| Compound | Case | Functional | Remark | Result |
|---|---|---|---|---|
| m-HfO2(001)/a-SiO2 heterostructure | O atom (bonded to 2 Si at 1.61 Å with an angle of 158°; 2.6 Å from the defect's centre; 2.7 Å into the amorphous SiO2 from the interface) at interstitial H (charge -1; 3.1 Å into the amorphous SiO2 from the interface) in a stack | PBEsol ΔSCF on HSE06 geometries | atoms' shifts narrowly missed their lab check; one small model of the interface; includes this model's interface dipole | O 1s BE shift vs. the mean BE inside defect-free m-HfO2 1.37 eV; initial-state part of the O 1s XPS chemical shift, measured from the mean line position within the monoclinic HfO2 with the defect absent -0.15 eV; final-state relaxation contribution to the O 1s BE shift relative to the average for atoms inside pristine monoclinic HfO2 1.52 eV |
| NH2/H-terminated Si(100)-(2×1) (one of each per dimer, all NH2 on the same side of the dimer row) | band of the Si-N stretch of NH2 bonded to Si (3 modes per cell) at the reacting site after the step N-H* + MoO2Cl2 → N-MoO2Cl* + HCl, 1.2 nm² cell | r²SCAN+rVV10 | the product may have lower forms | position of the band's lowest-lying mode in the harmonic approximation 782 cm⁻¹; position of the band's highest-lying mode in the harmonic approximation 824 cm⁻¹ |